DFT results

1. Hg2SSe (Cm, no. 8): DFT-PBEsol mean bond length at the Se site for 4-fold coordination 2.644 angstrom, mean bond length at the S site for 4-fold coordination 2.559 angstrom